Q: What does r2SCAN meta-GGA give for tetragonal InTaTi2 (space group P4/mmm)?
A: The bulk modulus is 119 GPa.

Q: What does r2SCAN+rVV10 give for monoclinic IrTl2Br2F4 (space group C2/m)?
A: The volume is 21 Å³/atom.